DFT results

Compound, Symmetry, System, Theory, Remark, Result
WS₂, P6₃/mmc, "2H, uniaxial tensile stress along [0001]", r2SCAN+rVV10, -, elastic strain energy per atom under a tensile strain of 12.5% 19.6 meV per atom
ZrN, Fm-3m, "compressive loading in the [111] direction, uniaxial stress state", r²SCAN, -, stored elastic energy at 12% strain in compression 196.6 meV per atom; stored elastic energy at 14% strain in compression 268.7 meV per atom; stored elastic energy at 16% strain in compression 350.9 meV per atom; stored elastic energy at 18% strain in compression 441.1 meV per atom; stored elastic energy at 20% strain in compression 536.1 meV per atom; stored elastic energy at 22% strain in compression 632.2 meV per atom
TiN, Fm-3m, "ordered alloy with Cu on 1 of 8 Ti sites, neutral Ti7CuN8 cell of symmetry R3m, in tension along [100], other stresses relaxed", r²SCAN, "the cell distorts with no load, and only one orientation of that was followed", elastic strain energy per atom under a tensile strain of 1% 1.0 meV per atom; elastic strain energy per atom under a tensile strain of 2.5% 6.2 meV per atom; elastic strain energy per atom under a tensile strain of 5% 23.4 meV per atom; elastic strain energy per atom under a tensile strain of 6.2% 35.0 meV per atom; elastic strain energy per atom under a tensile strain of 7.5% 47.9 meV per atom; elastic strain energy per atom under a tensile strain of 8.8% 61.4 meV per atom
GaN, P63mc, "ordered alloy with B on 1 of 8 Ga sites, wurtzite structure, neutral Ga7BN8 cell of symmetry P3m1, in tension along [0001], other stresses relaxed", r²SCAN, -, elastic strain energy per atom under a tensile strain of 8.4% 81.9 meV per atom; elastic strain energy per atom under a tensile strain of 8.8% 87.1 meV per atom; elastic strain energy per atom under a tensile strain of 10% 103.8 meV per atom
SiC, P63mc, "wurtzite structure, in tension along [0001], other stresses relaxed", r²SCAN, -, elastic strain energy per atom under a tensile strain of 15% 301.6 meV per atom; elastic strain energy per atom under a tensile strain of 16.2% 339.9 meV per atom; elastic strain energy per atom under a tensile strain of 17.5% 377.1 meV per atom
BaZrO₃, Pm-3m, "cubic perovskite, ideal tensile test along [111], cell free to relax under zero stress in the other components", r²SCAN, past the first instability in r2SCAN, elastic strain energy per atom under a tensile strain of 37.5% 969.4 meV per atom; elastic strain energy per atom under a tensile strain of 40% 1074.6 meV per atom; elastic strain energy per atom under a tensile strain of 42.5% 1181.9 meV per atom; elastic strain energy per atom under a tensile strain of 45% 1291.1 meV per atom; elastic strain energy per atom under a tensile strain of 47.5% 1401.6 meV per atom; elastic strain energy per atom under a tensile strain of 50% 1512.9 meV per atom
Pd₂Si, P-62m, "Fe₂P-type phase, stretched in the [10-10] direction under uniaxial stress conditions", r²SCAN, past the first instability in r2SCAN, elastic strain energy per atom under a tensile strain of 50% 399.3 meV per atom; elastic strain energy per atom under a tensile strain of 52.5% 425.4 meV per atom; elastic strain energy per atom under a tensile strain of 55% 450.7 meV per atom
GeTe, R3m, "polar rhombohedral phase, resolved shear on (0001) in [-12-10], other stresses zero", r²SCAN, "past the peak, where the crystal may have given way", E_strain at shear strain γ = 6.1% 5.1 meV per atom
BN, P6₃mc, "wurtzite, uniaxial tension along [0001], all other stress components relaxed", r²SCAN, -, elastic strain energy per atom under a tensile strain of 12.5% 171.0 meV per atom
CaO, Fm-3m, fully relaxed (001)[110] shear deformation, r²SCAN, -, E_strain at shear strain γ = 1.4% 0.7 meV per atom; E_strain at shear strain γ = 3.5% 4.2 meV per atom; E_strain at shear strain γ = 7% 16.6 meV per atom; E_strain at shear strain γ = 10.5% 36.8 meV per atom; E_strain at shear strain γ = 14% 64.2 meV per atom; E_strain at shear strain γ = 17.5% 97.8 meV per atom
RuO2, P42/mnm, "rutile-type structure, in tension along [001], other stresses relaxed", r²SCAN, past the first instability in r2SCAN, elastic strain energy per atom under a tensile strain of 15% 276.1 meV per atom; elastic strain energy per atom under a tensile strain of 17.5% 358.0 meV per atom; elastic strain energy per atom under a tensile strain of 20% 443.3 meV per atom; elastic strain energy per atom under a tensile strain of 21.2% 486.1 meV per atom; elastic strain energy per atom under a tensile strain of 22.5% 529.6 meV per atom; elastic strain energy per atom under a tensile strain of 23.8% 571.5 meV per atom
InP, F-43m, "ordered alloy with Mg on 1 of 8 In sites, neutral In7MgP8 cell of symmetry F-43m, in shear on (111) along [11-2], other stresses relaxed", r²SCAN, -, E_strain at shear strain γ = 38.5% 165.3 meV per atom; E_strain at shear strain γ = 40.2% 176.3 meV per atom; E_strain at shear strain γ = 42% 186.8 meV per atom
Ge, Fd-3m, "ordered alloy formed by replacing 1 out of every 16 Ge atoms with Ga, charge-neutral Ge₁₅Ga cell with F-43m symmetry, sheared on the (111) plane in the [11-2] direction, remaining stresses relaxed to zero", r²SCAN, -, E_strain at shear strain γ = 1.4% 0.5 meV per atom; E_strain at shear strain γ = 3.5% 3.1 meV per atom; E_strain at shear strain γ = 7% 12.2 meV per atom; E_strain at shear strain γ = 10.5% 27.0 meV per atom; E_strain at shear strain γ = 14% 47.1 meV per atom; E_strain at shear strain γ = 17.5% 71.9 meV per atom
Cu, Fm-3m, "ordered alloy formed by replacing 1 out of every 16 Cu atoms with La, neutral Im-3m Cu₁₅La cell, [110] uniaxial tensile loading, all other stresses relaxed to zero", r²SCAN, -, elastic strain energy per atom under a tensile strain of 1% 0.2 meV per atom; elastic strain energy per atom under a tensile strain of 2.5% 1.3 meV per atom; elastic strain energy per atom under a tensile strain of 3.8% 2.6 meV per atom; elastic strain energy per atom under a tensile strain of 4.4% 3.3 meV per atom; elastic strain energy per atom under a tensile strain of 5% 4.0 meV per atom; elastic strain energy per atom under a tensile strain of 5.6% 4.8 meV per atom
NbN, Fm-3m, "tensile loading in the [211] direction, uniaxial stress state", r²SCAN, "in r2SCAN the structure is unstable, or nearly so, even before it's strained", elastic strain energy per atom under a tensile strain of 27.5% 383.3 meV per atom